First-principles data

According to r2SCAN-D4/SMD//B3LYP-D4, the aqueous oxidation of the Ga-P bond of Ga(OH)2(H2O)-PH2 (a cluster model of GaP) by Br2 (3 further explicit waters, etchant at 1 mol/L, multistep oxidation) (remark: this method missed its lab check; no saddle was found, so a constrained structure stands in for it; includes the metal's uptake of water; the metal may hold too few waters) has a Gibbs free energy of TS2 (P–Br bond formation) relative to the separated reactants at 25 °C of -144.7 kJ/mol. According to PBE0-D3(BJ)/SMD//B3LYP-D4, the aqueous cleavage of the Si-Si bond of SiH-Si at a corner of a ten-atom cage cut from silicon and capped with H, as on a (111) face (a cluster model of silicon) by F⁻ (plus 3 explicit H2O, etchant conc. 1 M, proceeding associatively) (remark: this method missed its lab check; no saddle was found, so a constrained structure stands in for it) has a relative Gibbs energy of TS2 (Si-Si cleavage, 25 °C, separated reactants = 0) of 114.5 kJ/mol and a Gibbs free energy of TS3 (Si-O bond formation) relative to the separated reactants at 25 °C of 116.2 kJ/mol. According to PBE0-D3(BJ)/SMD//B3LYP-D4, the aqueous cleavage of the Ti-N bond of Ti(NH2)3-NHTi(NH2)3 (a cluster model of a nitrogen-rich nitride of Ti) by H3PO4 (3 extra explicit H2O, [etchant] = 1 M, incoming ligand coordinates to the metal first) (remark: this method missed its lab check; no saddle was found, so a constrained structure stands in for it; includes the metal's uptake of water; the metal may hold too few waters; forms with a further bridge, which can be much lower, were left out) has a G_rel(TS2) at 25 °C (Ti–N bond rupture, isolated reactants = 0) of -388.7 kJ/mol. According to r2SCAN-D4/SMD//B3LYP-D4, H₃PO₄-mediated Si–O cleavage in the Si(OH)₃-OAs(OH)₂ model of arsenic-doped oxide in aqueous solution (plus 3 explicit H2O, etchant conc. 1 M, proceeding associatively) (remark: this method missed its lab check; in ωB97M-V/SMD it lies below a neighboring minimum, so is no barrier from that side) has a relative free energy of the second transition structure (H transfer) at 25 °C, with the sum of the isolated reactants set to zero of 44.8 kJ/mol.